Computed values

Compound; Space group; System; Method; Remark; Result
reaction LuCl3(g) + e⁻ → LuCl2(g) + Cl⁻(g); -; -; ωB97M-V//ωB97X-D3(BJ); not checked against measurements; thermochemical threshold at 0 K 1.64 eV
coincidence interface of Si-terminated NiSi2(111) with Si-terminated 3C-SiC(111); -; 9:13 coincidence cell, rotation angle 13.9°, SiC strained by 2.9% and 2.9%; RPBE; "not checked against measurements; an idealized interface"; cleavage energy within the NiSi2, with the interfacial NiSi2 layer remaining attached 1.73 J m⁻²
HBr on the Si-terminated (021) facet of TiSi2 in the C49 structure (axis convention a < c < b); -; -; RPBE//rev-vdW-DF2; "the same calculation in rev-vdW-DF2 missed its lab check; some starts fell apart, so it may be short-lived"; adsorption energy (negative values indicate binding) 0.01 eV
an adlayer of atomic C on Al/Co-terminated CoAl(110); -; 0.91 nm² cell; r²SCAN+rVV10//rev-vdW-DF2; "not checked against measurements; the slab's lower magnetic state isn't used"; "average formation energy per adsorbate at a coverage of 1.1 nm⁻², relative to gas-phase CH4 and H2 1.50 eV; average formation energy per adsorbate at a coverage of 4.4 nm⁻², relative to gas-phase CH4 and H2 1.66 eV; average formation energy per adsorbate at a coverage of 5.5 nm⁻², relative to gas-phase CH4 and H2 1.96 eV; average formation energy per adsorbate at a coverage of 6.6 nm⁻², relative to gas-phase CH4 and H2 2.17 eV"
Ge–O bond-breaking reaction between HF and Ge(OH)3-OH with participation of H3O⁺ under aqueous conditions; -; 3 more waters included explicitly, 1 mol dm⁻³ etchant with its components already associated, proceeds associatively; r²SCAN-D4/SMD//B3LYP-D4; this method missed its lab check; ΔG of the product complex vs. separated reactants (25 °C) 9.8 kJ/mol
S substituting for Ti at the coincidence interface of C54 TiSi2(001) with two sheets of graphene; -; one solute atom per 0.59 nm², matched at 1:4 surface cells, rotated by 0.1°, graphene strained by -2.8% and -3.4%, with a the shortest axis and c the longest; r²SCAN+rVV10; "not checked against measurements; an idealized interface, with no sites tried inside the graphene"; E_seg,FS (substitutional site in bulk TiSi2, solute on the TiSi2 fracture surface, negative if favourable) -4.96 eV
non-crystalline InGaZnO4; -; "In atom (bonded to 5 O; 3.47 Å from the defect) at interstitial H (charge -1; as H on metal; nearest metals Ga at 1.6 Å, Ga at 2.1 Å, Zn at 3.3 Å, In at 3.3 Å and Ga at 3.3 Å)"; LAK on r²SCAN geometries; "such values missed their lab check, which had only other elements; a learned potential made the glass; usually not the lowest form at this charge; the sign means little, as η is near 1"; nuclear quadrupole interaction constant C_Q(¹¹⁵In) -196 MHz
molybdenum; Im-3m, No. 229; substitutional Mg (Mo site) at the mixed-character 1/2⟨111⟩ dislocation with 71° between line and Burgers vector, dislocation with b = 1/2⟨111⟩ lying along ⟨111⟩ in the (110) slip plane, defect–image distance 8.1 Å along the line; r²SCAN on PBEsol geometries; this method missed its lab check in other metals; defect–dislocation interaction energy, with attraction counted as positive 0.56 eV
AlOF in the amorphous phase; -; reaction Al* + 3 F* + 3 HNMe2(g) → Al vacancy + Al(NMe2)3(g) + 3 HF(g) at a top Al atom (originally bonded to 4 F and 2 O), rebuilt surface geometry, in-plane cell area 1.39 nm²; rev-vdW-DF2//r²SCAN+rVV10; "r2SCAN+rVV10 missed its lab check on which materials etch; one site of one small amorphous model"; energy change of the overall reaction per etched atom 7.69 eV
gaseous ZrFCl2⁺; -; singlet, cation of: dichlorofluorozirconium; ωB97X-D3(BJ); -; zero-point energy 0.130 eV
step acac + O → CH3C(O)CHC(CH2)O + OH with all species adsorbed on rhodium (211); -; acac: acetylacetonate; rev-vdW-DF2; "a lower path, on which other bonds change too, may exist; the barrier may be too low, as DFT didn't follow the whole path"; "TS C···H distance (bond cleavage) 1.47 Å; forming H-O bond distance at the TS 1.16 Å; absolute value of the transition-state imaginary frequency, frozen slab 1003 cm-1; net Bader charge of the adsorbate at the transition state -1.28 e; zero-point vibrational energy correction to the forward reaction barrier -0.13 eV"
amorphous In-Ga-Zn oxide (In:Ga:Zn = 2:2:1); -; O atom (bonded to 3 In and 1 Zn at 2.09 to 2.19 Å), defect-free, quenched sample 6; r2SCAN meta-GGA; "such values missed their lab check; a learned potential made the glass"; "¹⁷O quadrupolar coupling constant C_Q 2.28 MHz; EFG asymmetry parameter η 0.48"
bare alpha-Al2O3 (0001); -; "surface Al atom (bonded to 3 O, and to C of the adsorbate; 0.5 Å above the adsorbate-free surface's top heavy atom) beside reacted AlMe2(OiPr) (split into C4H10AlO (on Al and O) and CH3 (on Al)), at a coverage of 0.73/nm²"; r²SCAN+rVV10; other products may be lower; "shortest Al–O bond 1.74 Å; longest Al–O bond 1.84 Å; distance from surface Al to the bonded C atom of the adsorbate 2.00 Å"
the Ta-terminated rock-salt TaN(111) / Al-terminated θ-CuAl2(110) junction; -; listed from the bottom up, matched at 7:3 surface cells, strained by up to 1.6%, each crystal's close-packed rows turned from the last one's by 17°; PBEsol with spin–orbit coupling + Landauer transport; "the same calculation in r2SCAN missed its lab check on sharp joins of pure metals; an idealized interface; may not be converged; a lower structure may exist"; "ASR (area-specific resistance) 2.46 fΩ m²; average reflection probability for electrons incident from the lower TaN 80.7 %; average reflection probability of electrons arriving from the overlying CuAl2 67.0 %; area-normalised Landauer conductance, G/A 0.3004 ×10¹⁵ S/m²"
OH-terminated m-HfO2(-111) (terminal OH: 2.3 nm⁻², bridging OH: 2.3 nm⁻²); -; "surface Hf atom (bonded to 7 O; 1.8 Å below the adsorbate-free surface's top heavy atom) beside intact adsorbed HfCl4, at a coverage of 0.76/nm²"; r²SCAN+rVV10; "partly dissociated, with a bond stretched by over 18%; at best metastable, as a reacted form is lower; a bond of the surface opens"; "shortest Hf–O bond 2.06 Å; longest Hf–O bond 2.25 Å"
La-Pd-Zn compound La3Pd4Zn4; Immm, No. 71; structure optimized with r2SCAN, axes chosen so that c > b > a; r²SCAN + Boltzmann transport with a constant relaxation time; this method missed its lab check on Hall coefficients for a constant mean free path; "295 K ordinary Hall coeff. (low field, B along a, − for electrons, + for holes) -3.12 ×10⁻¹⁰ m³/C; 295 K ordinary Hall coeff. (low field, B along b, − for electrons, + for holes) -0.041 ×10⁻¹⁰ m³/C; weak-field ordinary Hall constant at 295 K for a c-axis field (positive if hole-like) -1.08 ×10⁻¹⁰ m³/C; direction-averaged ordinary low-field Hall coefficient RH at 295 K (negative for electrons) -1.41 ×10⁻¹⁰ m³/C"
amorphous InZnO_x (In/Zn = 2/1); -; "O atom (neighbours Zn at 2.02 Å (which has 4 O), In at 2.09 Å (6 O), Zn at 2.09 Å (5 O), In at 2.16 Å (5 O); 2.66 Å from the defect) at interstitial H (charge 0; as H on metal; nearest metals Zn at 1.7 Å, In at 2.1 Å, Zn at 3.0 Å, Zn at 3.3 Å and In at 3.4 Å)"; LAK on r²SCAN geometries; "a learned potential made the glass; the structure isn't a minimum in HSE06; this form is never the stable one in HSE06"; "A_iso(¹⁷O) -18.0 MHz; smallest-magnitude ¹⁷O A-tensor principal component -5.3 MHz; principal ¹⁷O hyperfine coupling constant of intermediate magnitude -5.5 MHz; ¹⁷O hyperfine coupling Azz (largest-magnitude principal value) -43.3 MHz"
gaseous Se(SH)⁻; -; singlet, anion of: (sulfanyl)selenium; ωB97X-D3(BJ); -; "ω_1 (harmonic, 3 modes in ascending order) 395 cm-1; ω_2 (harmonic, 3 modes in ascending order) 794 cm-1; ω_3 (harmonic, 3 modes in ascending order) 2701 cm-1"
polar orthorhombic (Pca21) ZrO2 with Sc on 12.5% of the cation sites and compensating vacancies on 3.12% of the O sites; -; stress-free, one quasi-random Zr28Sc4O62 cell, single domain, axis 1 the long one and 3 along the polarization as counted from fluorite; DFT-LDA; "not checked against measurements; the polar phase is strongly distorted"; "e31 3.92 C m⁻²; e32 -1.09 C m⁻²; e15 0.40 C m⁻²; e24 1.24 C m⁻²"
amorphous In-Zn oxide (In:Zn = 1:3); -; "O atom (bonded to 1 In and 4 Zn; 2.82 Å from the defect) at an O vacancy holding one H (charge -1; as H on metal; the missing O was bonded to 2 In and 2 Zn; nearest metals Zn at 1.8 Å, In at 2.0 Å, In at 2.3 Å, Zn at 2.4 Å and Zn at 3.3 Å)"; HSE06 on r²SCAN geometries; "such values missed their lab check; a learned potential made the glass; it may ionize in a larger cell; metals trap two of the electrons, and in HSE06 such forms are almost never as stable as charge +1"; ¹⁷O quadrupolar coupling constant C_Q 1.80 MHz
thermal ALD of Mo3Si on Si-terminated Mo3Si(110) from MoO2Cl2, then SiH4; -; doses: 10 Pa for 2 s then 100 Pa for 10 s, with 5 s purges; a mean-field microkinetic model on RPBE//rev-vdW-DF2 (worse than guessing on published processes); "this model missed its lab check; some by-products' volatility is assumed; saturation is unsure, as dense layers rebuild the surface; no growth of Mo3Si, with solid SiO2 favoured; that may be false, as this functional puts deposition too far uphill"; "net Mo gain per ALD cycle at a substrate temperature of 100 °C 0.00 atoms/nm²; net Si gain per ALD cycle at a substrate temperature of 100 °C 0.00 atoms/nm²; net Mo gain per ALD cycle at a substrate temperature of 200 °C 0.00 atoms/nm²; net Si gain per ALD cycle at a substrate temperature of 200 °C 0.00 atoms/nm²; net Mo gain per ALD cycle at a substrate temperature of 300 °C 0.00 atoms/nm²; net Si gain per ALD cycle at a substrate temperature of 300 °C 0.00 atoms/nm²"
AlN (wurtzite), Zn content 8.33% and Si content 8.33% of cation sites; -; (0001) film, εxx = εyy = -1%, single SQS cell (Al40Zn4Si4N48); DFT-LDA; not checked against measurements; "lattice parameter a 3.053 Å; cell parameter c 4.987 Å"
tantalum mononitride; P-6m2, No. 187; He_i diffusion, parallel to [001], where diffusion is fastest; PBEsol + harmonic transition-state theory on rescaled r²SCAN geometries and vibrations; "not checked against measurements; most of the impurity would be trapped at vacancies, so a measured diffusivity would be lower"; "common logarithm of the diffusion constant in m² s⁻¹ at 100 °C -19.4; common logarithm of the diffusion constant in m² s⁻¹ at 400 °C -13.4; common logarithm of the diffusion constant in m² s⁻¹ at 800 °C -10.6; effective activation energy of diffusivity, −kB d(ln D)/d(1/T), at 400 °C 1.00 eV; log10 D0 (D0 in m²/s, T = 400 °C) -6.0"
amorphous GaZnO_x (Ga/Zn = 1/1); -; "Zn atom (bonded to 4 O; 2.67 Å from the defect) at interstitial H (charge -1; as a hydroxyl; nearest metals Ga at 2.2 Å, Ga at 2.4 Å, Zn at 2.4 Å, Zn at 2.6 Å and Zn at 2.7 Å)"; HSE06 on r²SCAN geometries; "such values missed their lab check; a learned potential made the glass; metals trap two of the electrons, and in HSE06 such forms are almost never as stable as charge +1; includes a lasting rearrangement of the glass"; ⁶⁷Zn quadrupolar coupling constant C_Q 19.4 MHz
polar orthorhombic (Pca21) Hf0.5Zr0.5O2 with Er on 6.25% of the cation sites and compensating vacancies on 1.56% of the O sites; -; stress-free, one quasi-random Hf15Zr15Er2O63 cell; DFT-LDA; -; "mean static dielectric constant at fixed strain 22.7; εaa(0) at fixed strain, a being the long axis 19.9; κ along b (static, fixed strain) 24.3; εc at fixed strain (static, polar axis) 24.0"
the gas-phase dissociative electron attachment e⁻ + norbornadiene → C7H7⁻ (SMILES C1=CC2C=C[C]1C2) + H; -; parent molecule: bicyclo[2.2.1]hepta-2,5-diene; B2GP-PLYP-D3(BJ)//ωB97X-D3(BJ); not checked against measurements; thermochemical threshold at 0 K 3.99 eV
Si(110) surface covered with adsorbed chlorine; -; neutral P atom on Si's site, surface cell area 1.25 nm²; rev-vdW-DF2//r²SCAN+rVV10; "r2SCAN+rVV10 missed its lab check; includes the strain of a crowded layer"; "E_seg(6→surface), negative = favourable 0.27 eV; E(layer 2) − E(layer 6) -0.10 eV; E_seg (layer 6 → layer 3), negative if favorable -0.01 eV; E_seg(6→4), negative = favourable -0.04 eV; segregation energy from the sixth atomic layer to the top atomic layer, with that site's Cl gone to the gas as ½ Cl2 (negative if favourable) 0.14 eV"
one V atom on free-standing monolayer 1H-MoS2 with O substituting both S atoms of one column; -; -; HSE06+rVV10 on r²SCAN+rVV10 geometries; "not checked against measurements; a trap on the path costs more to leave; assumes that the spin changes freely"; cross-layer diffusion barrier starting at the landing site 3.03 eV
(Zn, F) co-doped anatase TiO2 (1 Zn_Ti + 2 F_O in 8 f.u.); -; energetically most favorable arrangement found, stress-free (P-42m), referred to the ideal anatase cell with a ≤ b; r²SCAN+rVV10; this method missed its lab check; "soft-mode wavenumber along a 68 cm-1; wavenumber of the soft transverse optical phonon polarised along b 68 cm-1; soft-mode frequency ωs in the c direction 300 cm-1; fraction of the a-axis ionic permittivity due to the soft mode 0.14; soft-mode fraction of the ionic dielectric constant along b 0.14; Δε_soft/ε_ion along c 0.29"
clean TiN(100); -; "reaction Ru(PhEt)(Et-chd) → Ru(PhEt)* + Et-chd* (Ru(PhEt)(Et-chd) = (1-ethyl-1,4-cyclohexadiene)(ethylbenzene)ruthenium) at a full inhibitor layer of 3-hexyne (bound by hexyne → C6H9* + ½ H2; 2.8 per nm²), 1.78 nm² periodic slab, gas held at 10 Pa"; transition-state theory on optB88-vdW//r²SCAN+rVV10; "not checked against measurements; from a constrained structure, not a true saddle; the final products' energy is unknown; with estimated vibrations"; "log10 of the net turnover frequency in s⁻¹ at 150 °C, neglecting competing reactions -39.8; log10 of the net turnover frequency in s⁻¹ at 250 °C, neglecting competing reactions -32.4; log10 of the net turnover frequency in s⁻¹ at 350 °C, neglecting competing reactions -27.4"
amorphous multicomponent oxide with In, Ga and Zn cations in a mole ratio of 5:1:3; -; "Zn atom (bonded to 4 O; 3.20 Å from the defect) at an O vacancy holding one H (charge -1; as H on metal; the missing O was bonded to 3 In and 1 Zn; nearest metals In at 1.7 Å, Zn at 2.1 Å, In at 2.5 Å, In at 2.6 Å and In at 3.4 Å)"; r2SCAN meta-GGA; "not checked against measurements; a learned potential made the glass; it may ionize in a larger cell; metals trap two of the electrons, and in HSE06 such forms are almost never as stable as charge +1; without the cell's charged background, about 0.2 eV higher per unit of positive charge; with the core hole its sign may differ"; "initial-state ΔBE(Zn 1s) vs. the Zn mean in the defect-free film -0.12 eV; initial-state zinc 1s core-electron binding energy minus that of the same atom without the defect 0.03 eV"
wurtzite ZnO; P63mc; Cu on Zn's site next to a vacancy of Zn, charge -2, spin 1/2, about Cs symmetry, nucleus: Zn with 4 O at 1.88 to 2.01 Å, 3.16 Å from the atom with the most spin, mean of 2 alike; r²SCAN on HSE06 geometries; the isotropic part lacks core polarization; "⁶⁷Zn Fermi contact parameter a -5.32 MHz; axial hyperfine parameter b(⁶⁷Zn) (where A∥ = a + 2b) -0.67 MHz"